Within vdW-DF-cx, Zn₂SrK₂Se₂S₂ [Cm, No. 8] (remark: doubtful: it includes the strain energy of another functional's geometry) is found to have a formation energy referenced to the C2/m phases of K₂SrZn₂S₄ and K₂SrZn₂Se₄ of 4.871 meV/atom.